Calculated properties

With ωB97M-V/SMD//B3LYP-D4, we obtain for TS2 of the aqueous Sn(OH)3-OSn(OH)3 + F⁻ reaction (Sn–O cleavage, cluster model of SnO2) (4 further explicit waters, etchant at 1 mol/L, a path on which the metal first binds the new group; at this point: Sn-O breaks) a Wiberg bond index (WBI) for the Sn-O bond to the departing group of 0.04, an intrinsic atomic orbital partial charge on the central tin atom of 2.00 e and an IAO atomic charge on the departing O atom of -0.91 e. Calculations on a Cd atom occupying a Ti lattice site in antiferrodistortive SrTiO3 (charge -2, atom: Sr with 12 O at 2.59 to 2.98 Å, 3.4 Å from the defect) with HSE06 ΔSCF on r2SCAN geometries (remark: such values missed their lab check, which had only other elements) yield an E_B(Sr 3d) − E_B(Sr 3d, perfect crystal) of 0.15 eV. With r2SCAN+rVV10, we obtain for the etch step (*Ge)(*GeH)2Ge(NH2) + HF(g) → (*Ge)(*GeH)GeF(NH2) + *GeH2 (HF breaking the Ge-Ge chain bond) on Ge(110), with one H on each top Ge atom (1.36 nm² cell) (remark: not checked against measurements) an energy change on adsorption of the intact reactant (negative if bound) of -0.63 eV, a reaction energy ΔE_r (product relative to isolated reactants) of 0.70 eV and an energy change on forming the product from the separated reactants at the most favourable site identified of 0.51 eV. With r²SCAN, we obtain for an O atom (bonded to 2 Ga and 1 Zn; 3.69 Å from the defect) at an O vacancy holding one H (charge -1; as H on metal; the missing O was bonded to 1 In, 2 Ga and 1 Zn; nearest metals Ga at 1.6 Å, Ga at 1.8 Å, Zn at 2.5 Å, In at 2.8 Å and Ga at 3.3 Å) in amorphous In-Ga-Zn oxide (In:Ga:Zn = 2:3:1) (remark: such values missed their lab check; a learned potential made the glass; metals trap two of the electrons, and in HSE06 such forms are almost never as stable as charge +1; the sign means little, as η is near 1) a C_Q (e²qQ/h) of ¹⁷O of -5.12 MHz and a quadrupolar asymmetry of 0.94. With r2SCAN+rVV10//rev-vdW-DF2, we obtain for the Ir(111) surface step HCHO(a) → CH2(a) + O(a) (1.9 MeCp/nm² preadsorbed) (supercell area of 1.61 nm²) (remark: the same calculation in rev-vdW-DF2 missed its lab check on clean surfaces' barriers; the clean surface's cell may differ in width) a ΔE_TS relative to the clean surface (gas-phase reference for both) of 0.10 eV. Calculations on CH3CH2I* → CH2CH2I* + H* on Ru(0001) with 1.3 hfac ligands per nm² preadsorbed (1.59 nm² cell, hfac: hexafluoroacetylacetonate) with harmonic transition-state theory on optB88-vdW//rev-vdW-DF2 (remark: the same calculation in rev-vdW-DF2 missed its lab check on clean surfaces' barriers; any barrier to entering the layer is left out; may be too fast, as any rise to the separated fragments isn't counted; a reactant or product has no intact minimum; further bonds break past the saddle) yield a log10(reaction probability per collision from the gas) at 300 °C, site blocking by the layer ignored of 0.0. Calculations on a Zr atom (bonded to 3 N and 5 C, and to F of the surface) of intact adsorbed ZrCp(NMe2)3 on surface-fluorinated (-111)-oriented monoclinic HfO2 (fluorine areal density 18.3 nm⁻²) (surface concentration Γ = 0.76 nm⁻²) with HSE06 ΔSCF on r2SCAN+rVV10 geometries (remark: its lab check passed, but had no case like this; the surface is metastable, as it has a lower form; partly dissociated, with a bond stretched by over 18%; its calibration, in a metal, may not carry over; a bond of the surface opens; less sure for a transition metal in a compound) yield a Zr 3d5/2 binding energy (referenced to the vacuum level of the adsorbate-free surface, calibrated to one measured line) of 187.44 eV. Calculations on H at an interstitial site in zinc blende ZnS with HSE06 (remark: the host's gap may be too narrow) yield a (+1/-1) level relative to the valence band maximum of 2.20 eV and a (+1/-1) level's depth below the conduction band minimum of 1.17 eV. With DD-PBE0 on HSE06 geometries, we obtain for Au on Si's site next to interstitial Fe in diamond cubic Si (Fd-3m) (charge +1, spin 1, about Cs symmetry, nucleus: Si with 3 Si at 2.36 to 2.38 Å, 1 Au at 2.49 Å and 1 Fe at 2.57 Å, 2.57 Å from the atom with the most spin, mean of 2 alike) (remark: may be spin-contaminated; the isotropic part lacks core polarization) a ²⁹Si a_iso of 13.3 MHz and an axial spin-dipolar term b of the ²⁹Si A-tensor (A∥ = a_iso + 2b) of 5.51 MHz. With DD-r2SCAN, we obtain for a Cu atom occupying a La lattice site in hexagonal La2O3 (P-3m1, no. 164) (total magnetic moment 0 μB for q = 0 and 1 μB for q = -1) (remark: it has rearranged away from the named sites; such values missed their lab check) an E_rel (q = 0, from the q = -1 geometry) of 1.27 eV, an electron–phonon coupling strength (Huang–Rhys factor) in charge state 0, from the geometry of charge state -1 of 28, an effective mode energy in charge state 0, one-dimensional 0/-1 configuration coordinate of 41 meV, an E_rel (q = -1, from the q = 0 geometry) of 1.32 eV, an electron–phonon coupling strength (Huang–Rhys factor) in charge state -1, from the geometry of charge state 0 of 34 and an effective mode energy in charge state -1, one-dimensional 0/-1 configuration coordinate of 35 meV. Calculations on F grain-boundary diffusion in fcc Cu along the Σ5 (310)[001] symmetric tilt boundary with RPBE (remark: the same calculation in r2SCAN missed its lab check) yield an energy penalty for substitutional occupancy by F relative to its most stable state there of 0.00 eV, an E(F_Cu + V_Cu pair) − E(most stable F state there) of 0.38 eV and an energy of interstitial F above the most favourable F configuration there of 0.20 eV. With HSE06 (partly with r2SCAN force constants) + T-matrix and Boltzmann transport, we obtain for Ni on Ga's site in zinc-blende GaAs (F-43m) (neutral, 3 unpaired electrons, 1e20 defects/cm³) (remark: the same calculation in r2SCAN missed its lab check; leaves out scattering by the defect's spin or reorientation; from a small supercell, whose images affect the defect strongly) a κ_lat(200 K) of 40.9 W m-1 K-1, a κ_lat(400 K) of 22.8 W m-1 K-1 and a κ_lat(600 K) of 15.7 W m-1 K-1. Calculations on gaseous C2Cl4 (name: tetrachloroethylene) with binary-encounter-Bethe (BEB) theory on G0W0 levels//ωB97X-D3(BJ) (remark: not checked against measurements) yield an electron ionization (EI) cross-section peak energy of 71 eV. With r2SCAN on HSE06 geometries, we obtain for a defect pair of a B atom occupying a C lattice site and an Al atom occupying a Si lattice site in 3C-SiC (3C, charge state -1, S = 1/2, approx. C_3v symmetry) an integrated spin density summed over all Al sites of 0.14 electrons, an integrated spin density summed over all B sites of 0.47 electrons, an integrated spin density summed over all C sites of 0.31 electrons and an integrated spin density summed over all Si sites of 0.07 electrons. With r2SCAN ΔSCF on r2SCAN+rVV10 geometries, we obtain for a Cl atom (in Cl3Si; bonded to Si; one of 2 alike) of reacted SiCl4 (split into Cl3Si (on Ga and N) and Cl (on Ga)) on clean GaN(10-10) (surface concentration Γ = 1.01 nm⁻²) (remark: its lab check passed, but had no case like this; other products may be lower) a Cl 2p3/2 binding energy (referenced to the vacuum level of the adsorbate-free surface, calibrated to one measured line) of 204.97 eV. With HSE06 on r2SCAN+rVV10 geometries, we obtain for indium and lanthanum co-doped zinc blende AlN, 12.5 at.% In and 12.5 at.% La on the cation sublattice (cell and ions relaxed to zero stress, single Al36In6La6N48 SQS cell) (remark: not checked against measurements) a valence band edge relative to the wurtzite VBM, with levels aligned at the anions of 0.04 eV and a ΔCBM vs. wurtzite, anion alignment of -0.13 eV. With rev-vdW-DF2, we obtain for the band of the in-plane vibration of H bonded to three Mo (the higher in wavenumber of 2 such; one mode per cell) at the reacting site after the step AlHMe2 → AlMe2* + H* on clean Mo(110) (1.1 nm² surface cell) (remark: such values missed their lab check in r2SCAN+rVV10; the product may have lower forms) a ν̃_harm of 803 cm⁻¹. Calculations on an O atom (bonded to C, and to C of the surface; accepting an H bond from O) of intact adsorbed acetylacetone (enol) on unpassivated diamond (100) 2×1 with symmetric dimers (surface concentration Γ = 0.99 nm⁻²) with PBEsol ΔSCF on r2SCAN+rVV10 geometries (remark: not checked against measurements; at best metastable, as a reacted form is lower) yield an O 1s XPS chemical shift from O bound to C in gas-phase acetylacetone (Hacac) of 0.77 eV. Calculations on an O atom (bonded to 2 In and 1 Ga at 1.87 to 2.08 Å) in amorphous In-Ga oxide (In:Ga = 2:1) (defect-free, quenched sample 4) with r2SCAN with semicore states (remark: such values missed their lab check; a learned potential made the glass) yield a C_Q (e²qQ/h) of ¹⁷O of 5.04 MHz. Calculations on an N atom (bonded to 2 C and Hf, and to Ga of the surface; N-C 1.47 to 1.48 Å, N-Hf 2.51 Å, N-surface Ga 1.94 Å; one of 2 alike) of intact adsorbed HfCp(NMe2)3 on bare β-Ga2O3(010) (coverage 0.73 per nm²) with PBEsol ΔSCF on r2SCAN+rVV10 geometries (remark: not checked against measurements; the surface is metastable, as it has a lower form; partly dissociated, with a bond stretched by over 18%; a bond of the surface opens) yield a N 1s binding-energy shift relative to gas-phase HfCp(NMe2)3 (N bonded to 2 C and Hf), averaged over 3 atoms of this kind of 1.49 eV. With RPBE on r2SCAN geometries, we obtain for a Ta atom occupying a Rh lattice site in cubic RhAl (Pm-3m, no. 221) a magnetic moment on the Ta atom of 0 Bohr magnetons. Calculations on the reaction Ti(N(CH3)2)2Cl2* → Ti(CH3NCH2)(N(CH3)2)Cl2* + H* on Al-terminated Al3Ti(110) precovered with 17.1 H per nm² (1.4 nm² cell) with optB88-vdW//rev-vdW-DF2 (remark: the same calculation in rev-vdW-DF2 missed its lab check on clean surfaces' barriers; the layer rearranges into a higher form than its reference, and a lower one may exist; the barrier may be far too high, as the path may not begin at the reactant's lowest pose; the search may have missed a lower arrangement of the layer; the barrier may be too low, as DFT didn't follow the whole path) yield an activation barrier relative to the adsorbed reactant of 1.32 eV. With r2SCAN+rVV10 on rev-vdW-DF2 geometries, we obtain for an ordered monolayer of the sulfonic acid C8H18O3S (R-SO3H → RSO3* + H*, R = octyl, H* on a surface anion) on uncoated rutile-phase GeO2(110) (2.8 molecules per square nanometre, with 1 in the computational cell) (remark: not checked against measurements; sensitive to the slab's thickness) a per-molecule reaction energy ΔE_r (from the uncoated surface and gaseous reactant, ΔE_r < 0 favorable) of -3.30 eV. Calculations on the reaction TiCl4 → TiCl3* + Cl* (dissociative adsorption) on monolayer MoS2, with one top S in 16 missing (1.40 nm² supercell) with transition-state theory on HSE06-D3(BJ)//r2SCAN+rVV10 (remark: r2SCAN+rVV10 missed its lab check on barriers; a spin crossing wasn't calculated; the saddle may be that of another motion) yield a log10[k(300 °C)/s⁻¹], starting from the adsorbed state of 6.7 and a log10[k(400 °C)/s⁻¹], starting from the adsorbed state of 7.4. Calculations on an O atom (bonded to 3 In and 1 Zn; 2.93 Å from the defect) at interstitial H (charge -1; as H on metal; nearest metals Zn at 1.7 Å, In at 1.9 Å, In at 2.7 Å, In at 3.3 Å and Ga at 3.3 Å) in amorphous In-Ga-Zn-O (In:Ga:Zn = 5:1:3) with r²SCAN (remark: not checked against measurements; a learned potential made the glass; usually not the lowest form at this charge; without the cell's charged background, about 0.2 eV higher per unit of positive charge; with the core hole its sign may differ) yield an initial-state contribution to the O 1s binding energy shift from the average over O atoms in the defect-free film of -0.12 eV and an initial-state O 1s core-level shift (CLS) from the same atom's binding energy in the pristine structure of -0.14 eV. Calculations on Au diffusion via vacancies in orthorhombic Mo2C (Pbcn, no. 60) (on the Mo site, paired with a V_Mo, axes a < c < b, rich limits from the pure elements or spontaneous vacancy formation, competing phases ignored) with optB86b-vdW on r2SCAN geometries (remark: the same calculation in r2SCAN missed its lab check; diffusion in real samples may be far faster) yield a Mo-rich activation energy for diffusion via equilibrium vacancies of 5.12 eV and a C-rich activation energy for diffusion via equilibrium vacancies of 4.84 eV. With r2SCAN on HSE06 geometries, we obtain for B on Si's site next to Mg on Si's site in beta-Si3N4 (P63/m) (charge -2, spin 1/2, about Cs symmetry, nucleus: N with 1 B at 1.56 Å, 1 Si at 1.74 Å and 1 Mg at 2.00 Å, with the most spin) a ¹⁴N nuclear quadrupole coupling constant of 4.82 MHz and a spin density integrated over the atom's Voronoi cell of 0.762 electrons. Calculations on a Zn atom (bonded to 4 O; 3.90 Å from the defect) (the higher in shift of 2 such) at an O vacancy with one H 3.5 Å away (charge -1; as H on metal; the missing O was bonded to 1 In and 3 Zn; the metals nearest to the vacant site are Zn at 1.5 Å, Zn at 2.0 Å, Zn at 2.1 Å, In at 2.1 Å and In at 3.5 Å) in amorphous In-Zn oxide (In:Zn = 1:3) with r²SCAN (remark: not checked against measurements; a learned potential made the glass; it may ionize in a larger cell; metals trap two of the electrons, and in HSE06 such forms are almost never as stable as charge +1; without the cell's charged background, about 0.2 eV higher per unit of positive charge; with the core hole its sign may differ) yield an initial-state contribution to the Zn 1s binding energy shift from the average over Zn atoms in the defect-free film of 0.23 eV and an initial-state Zn 1s core-level shift (CLS) from the same atom's binding energy in the pristine structure of -0.09 eV. With LAK on r2SCAN geometries, we obtain for an O atom (bonded to 4 Zn; to 5 Zn without the defect; 2.85 Å from the defect) at an O vacancy with one H 2.6 Å away (charge -1; as H on metal; the missing O was bonded to 1 Ga and 2 Zn; the metals nearest to the vacant site are Zn at 1.4 Å, Zn at 1.5 Å, Zn at 1.8 Å, Ga at 2.5 Å and Zn at 2.9 Å) in amorphous gallium zinc oxide with an atomic Ga:Zn ratio of 1:5 (remark: such values missed their lab check; a learned potential made the glass; it may ionize in a larger cell; metals trap two of the electrons, and in HSE06 such forms are almost never as stable as charge +1; the sign means little, as η is near 1) a C_Q (e²qQ/h) of ¹⁷O of -2.10 MHz. Calculations on CH3CH(CH3)NCHCHNC(CH3)CH3/Ni(111) with rev-vdW-DF2 (remark: this method missed its lab check) yield a formation energy w.r.t. CH4(g) + NH3(g) + H2(g) of 6.00 eV. Calculations on a Ni atom occupying a Si lattice site in orthorhombic Si2N2O (Cmc2_1, no. 36) (charge -2, spin 1, about C1 symmetry, nucleus: N with 2 Si at 1.64 to 1.65 Å and 1 Ni at 1.93 Å, 1.93 Å from the atom with the most spin) with DD-PBE0 on HSE06 geometries (remark: the sign means little, as η is near 1) yield a ¹⁴N nuclear quadrupole coupling constant of 1.10 MHz. Calculations on an O atom (bonded to 1 In and 3 Zn; 2.43 Å from the defect) at an O vacancy (charge +2; the missing O was bonded to 1 Ga and 2 Zn; nearest metals Zn at 2.1 Å, Zn at 2.3 Å, Ga at 2.9 Å, Zn at 3.1 Å and Zn at 3.2 Å) in amorphous In-Ga-Zn-O (In:Ga:Zn = 1:1:4) with r²SCAN (remark: not checked against measurements; a learned potential made the glass; without the cell's charged background, about 0.2 eV higher per unit of positive charge; with the core hole its sign may differ) yield an initial-state contribution to the O 1s binding energy shift from the average over O atoms in the defect-free film of -0.30 eV and an initial-state O 1s core-level shift (CLS) from the same atom's binding energy in the pristine structure of 0.31 eV.